Crystal	Symmetry	Case	Functional	Result
monoclinic Pb3ZrTi2O9	Cm	-	r2SCAN	distance to the convex hull 20 meV/atom; cohesive energy (E_coh) 5.86 eV per atom; ρ 7.83 g cm⁻³; energy of formation including the spin-orbit interaction -2.526 eV per atom
monoclinic Sr3SeO6	P21/c	conduction-band electrons	r2SCAN + SOC	Seebeck coefficient at 900 K and a carrier concentration of 1e+18 cm⁻³ -712 μV K⁻¹; Seebeck coefficient at 900 K and a carrier concentration of 1e+19 cm⁻³ -514 μV K⁻¹; Seebeck coefficient at 900 K and a carrier concentration of 1e+20 cm⁻³ -320 μV K⁻¹; Seebeck coefficient at 900 K and a carrier concentration of 1e+21 cm⁻³ -144 μV K⁻¹